C7H6N2O2S (space group Pna21) by r2SCAN+rVV10 => average electron effective mass 2.40 m₀